Computed values

Calculations on (Zn, Hf)-codoped w-AlN with Zn on 8.33% and Hf on 8.33% of cation sites ((0001) film, 0% biaxial strain, one Al40Zn4Hf4N48 SQS, single-domain) with DFT (LDA) (remark: not checked against measurements) yield an elastic constant C11 of 355 GPa, an elastic constant C12 of 148 GPa, an elastic constant C13 of 123 GPa, an elastic constant C33 of 311 GPa and an elastic constant C44 of 101 GPa.
Calculations on polar orthorhombic (Pca21) ZrO2 with Co on 9.38% of the cation sites and compensating vacancies on 4.69% of the O sites (stress-free, one quasi-random Zr29Co3O61 cell, single domain, axis 1 the long one and 3 along the polarization as counted from fluorite) with DFT-HSE06 (remark: not checked against measurements) yield an elastic constant C11 of 315 GPa, an elastic constant C22 of 359 GPa, an elastic constant C33 of 364 GPa, an elastic constant C23 of 135 GPa, an elastic constant C13 of 110 GPa and an elastic constant C12 of 131 GPa.
With DFT-HSE06, we obtain for (Ca, Hf)-codoped w-GaN with Ca on 8.33% and Hf on 8.33% of cation sites (unstressed single-domain crystal, disorder represented by a single Ga40Ca4Hf4N48 quasirandom cell) (remark: not checked against measurements) an elastic constant C11 of 303 GPa, an elastic constant C12 of 131 GPa, an elastic constant C13 of 107 GPa, an elastic constant C33 of 299 GPa and an elastic constant C44 of 83 GPa.
With r2SCAN+rVV10, we obtain for Ce-alloyed polar Pca2₁ Hf0.5Zr0.5O2 with Ce on 6.25% of cation sites (coherently strained (111) film, 0% biaxial, disorder represented by one Hf15Zr15Ce2O64 quasirandom cell, single ferroelectric domain, 1-axis long, 3-axis parallel to the fluorite-referenced polarization) (remark: not checked against measurements) an elastic constant C11 of 379 GPa, an elastic constant C22 of 395 GPa, an elastic constant C33 of 383 GPa, an elastic constant C23 of 132 GPa, an elastic constant C13 of 116 GPa and an elastic constant C12 of 151 GPa.